With r²SCAN, we obtain for LiYPtSb (space group F-43m) a ρ_calc of 8.77 g/cc, a cohesive energy of 4.29 eV/atom and a D(E_F) of 0.736 per eV per atom. With r²SCAN, we obtain for NpGe3 (space group P4/mmm) a ρ_calc of 9.75 g/cc, a cohesive energy of 4.36 eV/atom and a D(E_F) of 0.615 per eV per atom. Calculations on orthorhombic NiTh (space group Pnma, orthorhombic) with GGA-PBE yield a ρ_calc of 11.16 g/cc, an E_hull (compound itself excluded from the hull) of 6 meV per atom, a cohesive energy of 5.96 eV/atom and a D(E_F) of 0.99 per eV per atom. Calculations on orthorhombic ordered W0.5Mo0.5O3 (space group Pmn21, orthorhombic) with r²SCAN+rVV10 yield a ρ_calc of 6.35 g/cc, an E_hull (compound itself excluded from the hull) of 49 meV per atom and a cohesive energy of 6.10 eV/atom.